First-principles data

r2SCAN meta-GGA predicts that a Zn atom (bonded to 4 O; 3.99 Å from the defect) at an O vacancy (charge +2; the missing O was bonded to 2 Ga and 1 Zn; nearest metals Zn at 1.6 Å, Ga at 2.3 Å, Ga at 2.3 Å, Ga at 2.6 Å and Ga at 3.2 Å) in InGaZnO4 with an amorphous structure (remark: not checked against measurements; a learned potential made the glass; without the cell's charged background, about 0.2 eV higher per unit of positive charge; with the core hole its sign may differ) has an initial-state Zn 1s binding-energy shift (relative to its element's mean in the defect-free film) of 0.45 eV and an initial-state Zn 1s binding-energy shift (relative to the same atom without the defect) of 0.00 eV.